First-principles data

Si5Ge3Sn2 (Cm); GFN1-xTB (tight binding); Voigt–Reuss–Hill shear modulus 34.98 GPa; Young's modulus (Voigt–Reuss–Hill average) 91.29 GPa; polycrystalline Poisson's ratio ν (Hill average) 0.305; Vickers hardness (empirical model) 5.282 GPa; polycrystalline longitudinal sound velocity 5.522 km/s; polycrystalline transverse sound velocity 2.925 km/s
Rh2Sn3Pb (Fmm2); r2SCAN; a 5.779 Å; lattice parameter b 9.279 Å; c-axis length 9.100 Å; calculated density 10.47 g/cm3; average distance from each atom to its closest neighbor 2.806 Å
HfZr2TiO8 (C222), under biaxial strain of +1.5% in the (010) plane; PBEsol; elastic strain energy 4.748 meV per atom; average in-plane stress (σxx + σyy)/2 (tensile > 0) 4.004 GPa
MgCo2Pb (P4/mmm); MACE-MPA-0 (machine-learned potential); bulk modulus K 98 GPa
Hf2Sn (I4/mmm); PBEsol; computed bandgap 0.00 eV
TaWAs2 (Imm2); r2SCAN; elastic Debye temperature θD 396.4 K
Hf4ZrS5Se5 (P3m1); EV93; direction-averaged hole mass mh (harmonic mean) 0.300 m0
ScMn6Al2Ge4 (P-6m2), FM state; PBEsol; net magnetic moment μ 0.72 Bohr magnetons per atom
CsIF2 (P63/mmc); BLYP; V/N 35.7 A^3/atom
W2CoCuAl4 (R-3m); vdW-DF-cx; near-Fermi-level density of states (DOS, window half-width ≈ 0.2 eV) 0.809 states/eV per atom
osmium(IV) chloride (OsCl4) (Cmmm), under biaxial strain of +2% in the (001) plane; BEEF-vdW; computed bandgap 0.71 eV
CaAgTeF (P4/nmm), +1% uniaxial strain along [001]; TASK; computed direct gap Eg,dir 2.607 eV